DFT results

a-InGaZnO4 model prepared by cooling at 3 K/ps, H on metal at interstitial H (charge -1) | LAK on r²SCAN geometries (remark: such values missed their lab check, which had only other elements; a learned potential made the glass; most sites include a lasting rearrangement of the glass; most sites probably have a lower form) | size of the quadrupole coupling C_Q of ²H (mean over the 5 sites where it's bonded to 1 In and 1 Zn): 0.058 MHz | size of the quadrupole coupling C_Q of ²H (mean over the 3 sites where it's bonded to 1 In and 2 Zn): 0.035 MHz | size of the quadrupole coupling C_Q of ²H (mean over the 4 sites where it's bonded to 2 Zn): 0.047 MHz